First-principles data

r2SCAN-D4//ωB97X-D3(BJ) gives gaseous LaMe2 (name: dimethyllanthanum) (remark: not checked against measurements) an IP_vert of 5.34 eV, an AIE of 5.20 eV, a vertical EA of 0.57 eV, an adiabatic electron affinity of 0.59 eV and a negative-ion vertical detachment energy of 0.61 eV.
ωB97M-V//ωB97X-D3(BJ) gives gaseous hmds (name: bis(trimethylsilyl)aminyl radical) (remark: not checked against measurements) an IP_vert of 8.64 eV, an AIE (cation rearranges) of 5.56 eV, a vertical EA of 2.02 eV and a negative-ion vertical detachment energy of 3.12 eV.